First-principles data

Q: What does r²SCAN give for Al3Pt2 [P-3m1, No. 164]?
A: The lattice constant a is 4.210 Å, the lattice constant c is 5.186 Å, the density is 9.827 g/cm³, the mean distance to the nearest neighbour is 2.511 Å, the shortest distance from Pt to its first shell of neighbours is 2.493 Å and the longest distance from Pt to its first shell of neighbours is 2.981 Å.
In the lab, it shows a = 4.208, c = 5.172 Å (Ni2Al3 type). In the lab, Al3Pt2 (phase not stated) shows a density of 9.862 g/cm³ (phase stable below 1794 K, X-ray).

Q: What does HSE06+D3(BJ) give for F4Ge [I-43m, No. 217] (at 2 GPa)?
A: The volume is 13.8 Å³ per atom.

Task: estimate the PET-OMat-S (machine-learned potential) result for Ca2Ni3PdGe2P2 [C2].
Answer: formation energy -0.72 eV per atom

Q: What does r²SCAN+rVV10 give for Br4NbOTl [C2, No. 5]?
A: The electron effective mass is 0.93 electron masses.